Calculated properties

At the LAK on r²SCAN geometries level, a Ga atom (bonded to 4 O; to 5 O without the defect; 3.86 Å from the defect) at interstitial H (charge -1; as a hydroxyl; nearest metals Zn at 2.4 Å, In at 2.5 Å, In at 2.5 Å, Ga at 2.7 Å and Ga at 2.7 Å) in amorphous indium gallium zinc oxide with an atomic ratio of In:Ga:Zn = 2:3:1 (remark: such values missed their lab check; a learned potential made the glass; metals trap two of the electrons, and in HSE06 such forms are almost never as stable as charge +1) shows a quadrupole coupling C_Q of ⁷¹Ga of -9.6 MHz.

At the RPBE level, the vacancy–sulfur complex (V_{N}–S_{N}) in WC-type NTa (at the energy minimum of the migration path) (remark: not checked against measurements) shows a local moment on the solute of 0.0 μB and a change in the total moment from the defect of 1.3 μB.